DFT-r2SCAN gives Hf5TiIn6 in Immm a 5p orbital population per In atom (occupied states) of 2.3 and an occupied In 5p band center relative to the Fermi level of -3.19 eV.